Computed values

* ordered ZrPtSi0.5Ge1.5 [Pmm2]: DFT (LDA) density of states within about 0.4 eV of the Fermi level 0.500 states/eV per atom
* SrSi6 (strontium silicide) [Cmcm]: DFT (PBE) (remark: doubtful: it includes the strain energy of another functional's geometry) energy of formation -0.08 eV/atom